Calculated properties

[LDA] Cd-doped rocksalt ZnO with 25% of the cation sites substituted, cell and ions relaxed to zero stress, single Zn36Cd12O48 SQS cell (remark: not checked against measurements): lattice constant a = 4.332 Å
[PBEsol (partly with r²SCAN force constants) + T-matrix and Boltzmann transport] β-trisilicon tetranitride [P63/m], substitutional yttrium impurity at the silicon site, q = -1, without phonon-carrier scattering, orientational average (remark: the same calculation in r2SCAN missed its lab check on dopants that give free carriers; the defect's scattering is probably a little low; this method makes the pure crystal's conductivity far too high; a defect's relative effect may be much too large): threshold defect concentration (lowering the lattice thermal conductivity at 300 K by 10%) = 1.9e+18 cm⁻³, threshold defect concentration (lowering the lattice thermal conductivity at 300 K by 50%) = 2.9e+19 cm⁻³
[rev-vdW-DF2 on r²SCAN+rVV10 geometries] glassy Al2SiO5, reaction Si-O + NH3 → Si-NH2 + H-O of one molecule with one Si-O bond, one 1.6 Å bond screened for low product energy, nearest neighbours 4 O for the attacked Si and 1 Si plus 1 Al for the leaving O, whose bond angle is 156° (remark: barely checked against measurements; a learned potential made the glass; other bonds change too; probably about 0.2 eV too low, to judge by coupled cluster on molecules; the search is unsure in glasses with a metal; the highest of 3 saddles; includes the molecule's move from another atom, where it may react more easily; a higher saddle may lie on the way): activation barrier (from the molecule's lowest state beside the bond) = 2.17 eV
[PBEsol + transition-state theory with r²SCAN vibrations] Cu adatom on Al/Cu-terminated θ-CuAl2(101), surface atoms repositioned to the most stable arrangement identified in the cell of the ideal termination (remark: the same calculation in r2SCAN missed its lab check on pure metals' adatoms; its lowest form is Cu on Al's site plus Al adatom; a lower path may exist; this form of the face wouldn't be stable in equilibrium; the path runs obliquely to this direction): log10 of the defect's own diffusion coefficient in cm²/s at 300 °C (across [-1-11]) = -10.7, log10 of the surface mass-transport diffusivity δD in cm³/s at 100 °C (across [-1-11], stoichiometric crystal) = -26.4, log10 of the surface mass-transport diffusivity δD in cm³/s at 300 °C (across [-1-11], stoichiometric crystal) = -20.5, log10 of the surface mass-transport diffusivity δD in cm³/s at 400 °C (across [-1-11], stoichiometric crystal) = -18.9
[transition-state theory on optB88-vdW//r²SCAN+rVV10] amorphous HfO2 with 6.7 OH per nm², reaction O-[C3H9Si]* + Hf(OtBu)4 → O-Hf(OtBu)3* + [C3H9Si]OtBu (Hf(OtBu)4 = tetrakis(tert-butoxo)hafnium) at a full inhibitor layer of (dimethylamino)trimethylsilane (bound by SiMe3(NMe2) + H* → SiC3H9* + C2H7N; 2.5 per nm²), less one molecule per cell,, 1.19 nm² cell, gas at 10 Pa (remark: not checked against measurements; an unconfirmed saddle; crowded by its periodic images; one patch of a glass that a learned potential made; the separated products may be too high; with estimated vibrations): log10 of the net rate per site in s⁻¹, ignoring competing reactions (150 °C) = -14.5, log10 of the net rate per site in s⁻¹, ignoring competing reactions (250 °C) = -11.7, log10 of the net rate per site in s⁻¹, ignoring competing reactions (350 °C) = -11.1
[r²SCAN+rVV10] amorphous SiOCN with 11% H (modelled as Si40O40N18C10H14), reaction Si-C + HF → Si-F + H-C of one molecule with one Si-C bond, at one 1.84 Å bond picked as typical, with the attacked Si bonded to 1 O and 3 C, and the leaving C to 2 H and 2 Si at angles of 105°, 109° and 114° to the bond, with the molecule beside it, before it reacts (remark: the glass is a bond-switching model): distance from the attacked Si to the leaving C = 1.86 Å, distance from the attacked Si to the molecule's F = 2.65 Å, distance from the molecule's F to the transferred H = 0.97 Å, distance from the leaving C to the transferred H = 2.64 Å
[LC-ωPBE-D3(BJ)/SMD//B3LYP-D4] borosilicate glass B-O scission by H3PO4 (aqueous, cluster model BF2-OSi(OH)3), 3 additional explicit H₂O, etchant at 1 mol L⁻¹, associative reaction path (remark: this method missed its lab check): Gibbs energy of the reactant complex relative to the separated reactants (25 °C) = 13.9 kJ/mol, Gibbs energy of the first intermediate relative to the separated reactants (adduct, 25 °C) = -36.2 kJ/mol, Gibbs energy of the second intermediate relative to the separated reactants (adduct, 25 °C) = -16.5 kJ/mol, Gibbs energy of the product complex relative to the separated reactants (25 °C) = -25.6 kJ/mol
[r2SCAN] TiN [Fm-3m], Sc on Ti's site at the top of the slip by 1/2[1-10] on (110): Bader charge of Sc (on the site nearest the fault plane) = 1.73 e, distance from Sc to its nearest atom (on the site nearest the fault plane) = 2.047 Å, Bader charge of Sc (far from the fault) = 1.78 e, distance from Sc to its nearest atom (far from the fault) = 2.149 Å, relaxation volume (far from the fault) = 3.2 Å³
[PBEsol] orthorhombic Ni3Sb, r2SCAN-optimized geometry with lattice parameters a < c < b: mean Fermi velocity = 4.20 ×10⁵ m/s
[r²SCAN+rVV10] clean Si(001)-(2×1) surface, reaction GeH4(g) → GeH3* + H* (dissociative adsorption) at facing atoms of two dimer rows (bare Si and bare Si), 2.36 nm² simulation cell (remark: a state with two lone dangling bonds may have a lower, spin-polarized form): zero-point correction to the reaction energy (from the separated reactants to the product) = 0.05 eV
[rev-vdW-DF2] reaction HMe-amd* → Me-amd* + H* on Rh(111), HMe-amd: N,N'-dimethylacetamidine, Me-amd: N,N'-dimethylacetamidinate (remark: not checked against measurements): reaction energy (each species adsorbed separately) = -0.05 eV
[HISS] silicon dangling bond with back bonds to two oxygen atoms and one silicon atom near the interface of SiO2 with Si0.75Ge0.25(110) strained to match the silicon lattice, 1.4 Å into the amorphous SiO2 from interface 1, total charge 0, reaction: Si• + H2O → Si-OH + H (remark: one path at one site in one model; the released atom ends up bonded, not free; an end point may not be fully relaxed; more than one step, with one saddle converged; not checked against measurements): reverse barrier = 1.17 eV
[ωB97M-V//ωB97X-D3(BJ)] TiH + O⁻ channel of DEA to gaseous Ti(O)H (remark: not checked against measurements; unsure, as CCSD(T) disagrees): thermochemical threshold energy at 0 K = 5.43 eV
[r²SCAN+rVV10//rev-vdW-DF2] CoI2* dissociation to CoI* + I* on the CoSi(100) surface exposing both Co and Si (remark: this method puts whole depositions too far uphill; the energy of spin polarization is rev-vdW-DF2's; the slab's lower magnetic state isn't used): reaction energy (each species adsorbed separately) = 0.73 eV
[PBEsol] clean Si0.75Ge0.25(001)-2×1, band of the antisymmetric Si-H stretch of SiH2 bonded to Si (one mode per cell) at the reacting site after the step Si2H6(g) → Si2H5* + H* (at the two atoms of one dimer (bare Si and bare Si)), slab model with a cell area of 2.4 nm² (remark: not checked against measurements; the product may have lower forms; rough, from few k-points): infrared intensity (per cell, summed over both in-plane directions) = 41 km/mol
[one-shot HSE06 on r²SCAN+rVV10 orbitals and geometries] free-standing Hf0.5Zr0.5O2 slab (parent phase: polar orthorhombic Pca21, orientation: (011), cation layers: 6), polarized along c, alternating planes of hafnium and zirconium, F⁻ attached to the positive face and fluorine substituted for oxygen on the negative face, 1 of each per 37 Å² (remark: this method missed its lab check; the k-mesh can miss a band edge): ionisation energy (from the bulk band edge, polarization's positive face) = 9.29 eV, ionisation energy (from the bulk band edge, polarization's negative face) = 7.39 eV
[r²SCAN-D4/SMD//B3LYP-D4] silicon nitride wet-etch step in which water, aided by H3PO4, cleaves the Si-N bond of the model cluster Si(NHSiH3)F2-NHSiH3 in aqueous solution, 3 additional explicit H₂O, etchant at 1 mol L⁻¹, associative reaction path (remark: this method missed its lab check; the change with temperature is unreliable; ωB97M-V's Si-N barriers are far below those from measured etch rates): log10 of the Eyring rate per bond in s⁻¹ (80 °C, 1 mol/L of etchant) = 4.0, log10 of the Eyring rate per bond in s⁻¹ (160 °C, 1 mol/L of etchant) = 5.7
[harmonic transition-state theory on RPBE//rev-vdW-DF2] reaction Al(CH3CH(CH2)CH3)(iPr-amd)* → Al(iPr-amd)* + CH3CH(CH2)CH3* on Al/Co-terminated CoAl(110), iPr-amd: N,N'-diisopropylacetamidinate: log10 of the forward rate constant in s⁻¹ (200 °C) = 13.0, log10 of the forward rate constant in s⁻¹ (300 °C) = 13.1, log10 of the forward rate constant in s⁻¹ (400 °C) = 13.1, log10 of the backward rate constant in s⁻¹ (300 °C, per site at unit coverages) = 4.2
[r²SCAN with semicore states] amorphous InGaZnO4 (cooled at 3 K/ps), O atom (bonded to 2 In, 1 Ga and 1 Zn at 1.91 to 2.20 Å), defect-free, quenched sample 4 (remark: such values missed their lab check; a learned potential made the glass): quadrupole coupling C_Q of ¹⁷O = 1.19 MHz
[ωB97M-V/SMD//B3LYP-D4] wet-etch step in which aqueous H3O⁺ cleaves the Si-Si bond of the Si cluster model SiH(SiH3)(OH)-SiH3 by acid hydrolysis, 3 additional explicit H₂O, etchant at 1 mol L⁻¹, associative reaction path (remark: this method missed its lab check; the change with temperature is unreliable; probably too high, as the hydronium must stay beside the bond): Gibbs energy barrier at 80 °C (largest rise from the reactants or any minimum reached first) = 165.1 kJ/mol, log10 of the Eyring rate per bond in s⁻¹ (80 °C, 1 mol/L of etchant) = -11.6, Gibbs energy barrier at 160 °C (largest rise from the reactants or any minimum reached first) = 182.3 kJ/mol, log10 of the Eyring rate per bond in s⁻¹ (160 °C, 1 mol/L of etchant) = -9.0
[rev-vdW-DF2//r²SCAN+rVV10] bare (111) face of copper, aniline adsorbed, 0.88 nm² periodic slab model (remark: this method missed its lab check on desorption): molecular adsorption energy (negative if bound) = -0.86 eV
[optB88-vdW//rev-vdW-DF2] RuCp2 adsorbed on Ru/Si-terminated CsCl-type RuSi(110) (remark: the same calculation in rev-vdW-DF2 missed its lab check): adsorption energy (negative if bound) = -0.66 eV, formation energy (against Ru(s), CH4(g) and H2(g)) = 11.31 eV
[ωB97M-V//ωB97X-D3(BJ)] reaction Ir(NH2)⁺(g) → Ir⁺(g) + NH2(g) (remark: not checked against measurements; a ground state's spin is unsure): dissociation energy at 0 K = 3.93 eV
[r²SCAN-D4//ωB97X-D3(BJ)] gas-phase dissociative electron attachment e⁻ + ZnEtF → ZnEt⁻ + F (remark: not checked against measurements): thermochemical threshold energy at 0 K = 4.76 eV
[transition-state theory on rev-vdW-DF2//r²SCAN+rVV10] amorphous Al2O3 with 7.2 OH per 100 Å² of surface, tetrakis(dimethylamido)zirconium adsorbed, 1.11 nm² surface unit cell, gas-phase pressure of 10 Pa (remark: not checked against measurements; crowded by its periodic images; includes a surface proton's move; one patch of a glass that a learned potential made; the slab has a lower form): log10 of the equilibrium fractional coverage by the intact molecule, ignoring reactions (250 °C) = -3.7
[CCSD(T)//PBE0-D3(BJ)] gas-phase reaction Ta(iBu)Cl4 → TaHCl4 + Me2C=CH2 (remark: not checked against measurements): reaction enthalpy at 298 K = 104.1 kJ/mol
[rev-vdW-DF2//r²SCAN+rVV10] otherwise H-covered GaN(0001), reaction NH3(g) + CH3* → NH2* + CH4(g) (exchange with a surface group; the molecule's H atom bonds to the surface group's C atom, and the rest of the molecule stays on the surface) at a surface Ga atom, H on three top atoms in four, a neighbouring Ga bears H, 1.05 nm² cell (remark: not checked against measurements): activation barrier (from the adsorbed state) = 1.45 eV, transition-state energy (relative to the separated reactants) = -0.28 eV, reverse barrier (from the adsorbed products) = 0.25 eV
[r²SCAN-D4//ωB97X-D3(BJ)] gaseous SiMe(NHMe), name: methyl(methylamido)silicon (remark: not checked against measurements): vertical ionization energy = 7.95 eV, adiabatic ionization energy = 7.49 eV
[r²SCAN+rVV10] adsorbate-free W (110) facet, C atom (in C2H5; bonded to 3 H and C, and to W of the surface) of reacted EtI (split into C2H5 (on W) and I (on W)), adsorbed at a surface density of 0.88 × 10¹⁴ per cm² (remark: other products may be lower): shortest bond length C-H = 1.09 Å, longest bond length C-H = 1.15 Å, bond length C-C = 1.53 Å, bond length C-W (to the surface) = 2.52 Å, height above the adsorbate-free surface's top heavy atom = 2.6 Å
[harmonic transition-state theory on optB88-vdW//rev-vdW-DF2] CCCCC(ads) → CCC(ads) + C2(ads) on mixed-terminated (Al/Rh) RhAl(110) (remark: the same calculation in rev-vdW-DF2 missed its lab check on barriers): log10 of the forward rate constant in s⁻¹ (200 °C) = -6.3, log10 of the forward rate constant in s⁻¹ (300 °C) = -3.0, log10 of the forward rate constant in s⁻¹ (400 °C) = -0.8, log10 of the backward rate constant in s⁻¹ (300 °C, per site at unit coverages) = 1.4
[LAK + Boltzmann transport with a constant mean free path] lithium tantalum nitride (Li2Ta3N5) [C2/m], relaxed using the r2SCAN functional, b the shortest axis and a the longest (remark: the same calculation in r2SCAN missed its lab check; so anisotropic that a polycrystal's value can lie far from the mean): ordinary weak-field Hall coefficient at 295 K (negative if electron-like) (averaged over directions) = -4.91 ×10⁻¹⁰ m³/C
[r²SCAN+rVV10//rev-vdW-DF2] SiH4* → SiH3* + H* on Mo(111) (remark: the same calculation in rev-vdW-DF2 missed its lab check; it probably has a faster way to split; no saddle was found on the path): energy of the proposed path's top above the adsorbed reactant = 0.00 eV, energy of the proposed path's top relative to the gas-phase reactant = -1.58 eV